1. ScMg4Au5 (P4/mmm): DFT (r2SCAN) ⟨V_Bader⟩(Sc) 10.6 Å³, ⟨V_Bader⟩(Mg) 5.8 Å³, ⟨V_Bader⟩(Au) 29.1 Å³
2. Tl2Pb3HgCl8 (R3m): r²SCAN+rVV10 Pb–Cl nearest-neighbor distance 2.81 Å, Tl–Cl nearest-neighbor distance 3.00 Å, Hg–Cl nearest-neighbor distance 3.22 Å
3. Zr2GaGe3 (Amm2): DFT (r2SCAN) ⟨q_Bader⟩(Zr) 1.43 e, ⟨q_Bader⟩(Ga) -0.25 e, ⟨q_Bader⟩(Ge) -0.87 e
4. Sr2Pd4Ge3Bi (P-4m2): DFT (r2SCAN) DOS(E_F) 0.45 per eV per atom
5. ScRhIr2B (P4/mmm): DFT (r2SCAN) Ir–B nearest-neighbor distance 2.05 Å, Rh–B nearest-neighbor distance 2.06 Å, Sc–Rh nearest-neighbor distance 2.90 Å
6. MgHf2In (P4/mmm): DFT (r2SCAN) interband ε_2 at 3 eV 11, interband ε_2 at 5 eV 9.1
7. Cs2Mg2Te2Se (C2/m): r²SCAN+rVV10 ⟨q_Bader⟩(Cs) 0.77 e, ⟨q_Bader⟩(Mg) 1.62 e, ⟨q_Bader⟩(Te) -1.60 e, ⟨q_Bader⟩(Se) -1.59 e
8. ScCu2P2 (P-3m1): DFT (r2SCAN) ⟨ε_2^inter⟩ (800–2500 nm) 7.8
9. PdPtAuB (R3m): DFT (r2SCAN) volume per atom 14.4 A^3/atom
10. ScTa2NbC4 (P2/m): DFT (r2SCAN) V_zz(Sc) 0.26 ×10²¹ V/m², EFG asymmetry parameter η at the Sc site 0.30, absolute value of the nuclear quadrupole coupling constant of scandium 1.36 MHz, max. NQR freq. (Sc) 0.289 MHz, V_zz(Nb) -2.55 ×10²¹ V/m², EFG asymmetry parameter η at the Nb site 0.30
11. Sc5Fe2Ag (I4/mcm): DFT (r2SCAN) m(Fe) 2.43 μ_B
12. Zr3Pd4As4 (Pm): DFT (r2SCAN) Zr 4d orbital occupancy per atom 3.0, centroid of the occupied Zr 4d PDOS (E_F = 0) -2.91 eV, Pd 4d orbital occupancy per atom 9.2, centroid of the occupied Pd 4d PDOS (E_F = 0) -3.67 eV, As 4s orbital occupancy per atom 1.6, centroid of the occupied As 4s PDOS (E_F = 0) -11.98 eV